Computed values

Formula & Symmetry & Theory & Result \\
\hline
Pt2AuBi4 & Fd-3m & r²SCAN+rVV10 & Drude plasma frequency 3.49 eV; v$_F$,rms 5.79 ×10⁵ m/s; bulk resistivity × electron mean free path 25.4 ×10⁻¹⁶ Ω m² \\
ZrTiSe$_3$ & C2/m, no. 12 & r2SCAN meta-GGA & Drude plasma frequency 2.38 eV; v$_F$,rms 3.35 ×10⁵ m/s; bulk resistivity × electron mean free path 31.0 ×10⁻¹⁶ Ω m²; minimum plasma frequency 1.49 eV; largest principal plasma frequency 3.31 eV; best-axis ρλ 17.0 ×10⁻¹⁶ Ω m² \\
Sr$_2$NiCu$_3$Si$_2$ & P3m1, no. 156 & r2SCAN meta-GGA & Drude plasma frequency 4.41 eV; v$_F$,rms 5.90 ×10⁵ m/s; bulk resistivity × electron mean free path 17.5 ×10⁻¹⁶ Ω m²; minimum plasma frequency 1.99 eV; largest principal plasma frequency 5.22 eV; best-axis ρλ 13.0 ×10⁻¹⁶ Ω m² \\
Ta$_4$Mo & I4/mmm, no. 139 & r2SCAN meta-GGA & Drude plasma frequency 7.52 eV; v$_F$,rms 5.93 ×10⁵ m/s; bulk resistivity × electron mean free path 5.55 ×10⁻¹⁶ Ω m²; minimum plasma frequency 6.51 eV; largest principal plasma frequency 7.98 eV; best-axis ρλ 4.90 ×10⁻¹⁶ Ω m² \\
Ba$_4$MgSn$_3$O$_{12}$ & Im$\bar{3}$m, no. 229 & r2SCAN meta-GGA & Drude plasma frequency 1.40 eV; v$_F$,rms 1.52 ×10⁵ m/s; bulk resistivity × electron mean free path 42.2 ×10⁻¹⁶ Ω m²; current spin polarization -100 % \\
CaZr$_4$Se$_8$ & R$\bar{3}$m, no. 166 & r²SCAN+rVV10 & Drude plasma frequency 2.96 eV; v$_F$,rms 4.97 ×10⁵ m/s; bulk resistivity × electron mean free path 29.0 ×10⁻¹⁶ Ω m²; minimum plasma frequency 1.35 eV; largest principal plasma frequency 3.50 eV; best-axis ρλ 20.9 ×10⁻¹⁶ Ω m² \\
MgPt$_2$ & Cmcm, no. 63 & r2SCAN meta-GGA & Drude plasma frequency 4.48 eV; v$_F$,rms 5.19 ×10⁵ m/s; bulk resistivity × electron mean free path 14.1 ×10⁻¹⁶ Ω m²; minimum plasma frequency 3.78 eV; largest principal plasma frequency 4.86 eV; best-axis ρλ 11.9 ×10⁻¹⁶ Ω m² \\
manganese mononitride (MnN) & Pmmn, no. 59 & r2SCAN meta-GGA & Drude plasma frequency 2.44 eV; v$_F$,rms 2.78 ×10⁵ m/s; bulk resistivity × electron mean free path 24.3 ×10⁻¹⁶ Ω m²; minimum plasma frequency 1.38 eV; largest principal plasma frequency 3.34 eV; best-axis ρλ 13.6 ×10⁻¹⁶ Ω m² \\
ZrCu$_4$ZnAl$_2$ & R$\bar{3}$m, no. 166 & r2SCAN meta-GGA & Drude plasma frequency 5.03 eV; v$_F$,rms 6.09 ×10⁵ m/s; bulk resistivity × electron mean free path 12.8 ×10⁻¹⁶ Ω m²; minimum plasma frequency 4.80 eV; largest principal plasma frequency 5.47 eV; best-axis ρλ 10.4 ×10⁻¹⁶ Ω m² \\
SrFe$_4$Sn$_6$ & Fmm2, no. 42 & r2SCAN meta-GGA & Drude plasma frequency 3.25 eV; v$_F$,rms 4.74 ×10⁵ m/s; bulk resistivity × electron mean free path 25.2 ×10⁻¹⁶ Ω m²; minimum plasma frequency 2.99 eV; largest principal plasma frequency 3.43 eV; best-axis ρλ 23.3 ×10⁻¹⁶ Ω m² \\
Ba$_2$Cu$_4$SnSb$_3$ & P$\bar{4}$m2, no. 115 & r2SCAN meta-GGA & Drude plasma frequency 2.85 eV; v$_F$,rms 4.73 ×10⁵ m/s; bulk resistivity × electron mean free path 30.5 ×10⁻¹⁶ Ω m²; minimum plasma frequency 2.09 eV; largest principal plasma frequency 3.17 eV; best-axis ρλ 25.0 ×10⁻¹⁶ Ω m² \\
SrCu$_6$Sn$_6$ & Immm, no. 71 & r2SCAN meta-GGA & Drude plasma frequency 4.83 eV; v$_F$,rms 7.50 ×10⁵ m/s; bulk resistivity × electron mean free path 16.8 ×10⁻¹⁶ Ω m²; minimum plasma frequency 4.06 eV; largest principal plasma frequency 5.18 eV; best-axis ρλ 14.4 ×10⁻¹⁶ Ω m² \\
MnRhGa2 & P4/mmm & r2SCAN meta-GGA & Drude plasma frequency 4.05 eV; v$_F$,rms 4.39 ×10⁵ m/s; bulk resistivity × electron mean free path 14.5 ×10⁻¹⁶ Ω m²; minimum plasma frequency 3.67 eV; largest principal plasma frequency 4.73 eV; best-axis ρλ 10.4 ×10⁻¹⁶ Ω m² \\
Mg$_5$InGa$_2$ & Imm2, no. 44 & r2SCAN meta-GGA & Drude plasma frequency 7.04 eV; v$_F$,rms 10.7 ×10⁵ m/s; bulk resistivity × electron mean free path 10.9 ×10⁻¹⁶ Ω m²; minimum plasma frequency 5.58 eV; largest principal plasma frequency 7.95 eV; best-axis ρλ 8.89 ×10⁻¹⁶ Ω m² \\
C$_{28}$H$_{12}$F$_2$I$_2$N$_4$S$_{12}$ & P$\bar{1}$, no. 2 & r²SCAN+rVV10 & Drude plasma frequency 0.73 eV; v$_F$,rms 1.68 ×10⁵ m/s; bulk resistivity × electron mean free path 161 ×10⁻¹⁶ Ω m²; minimum plasma frequency 0.21 eV; largest principal plasma frequency 1.11 eV; best-axis ρλ 74.1 ×10⁻¹⁶ Ω m² \\
SrNiSn$_4$ & Cmcm, no. 63 & r2SCAN meta-GGA & Drude plasma frequency 4.71 eV; v$_F$,rms 6.44 ×10⁵ m/s; bulk resistivity × electron mean free path 15.4 ×10⁻¹⁶ Ω m²; minimum plasma frequency 4.47 eV; largest principal plasma frequency 4.88 eV; best-axis ρλ 14.3 ×10⁻¹⁶ Ω m² \\